{"compound": "Mn2SeTe", "space_group": "P-6m2", "method": "DFT (LDA)", "average volume per atom [Å³/atom]": 18.7}
{"compound": "rhombohedral GaIn2O6Sc", "space_group": "R3, #146", "system": "(0001) in-plane biaxial strain of -1.2%", "method": "DFT-PBE", "average volume per atom [Å³/atom]": 11.9}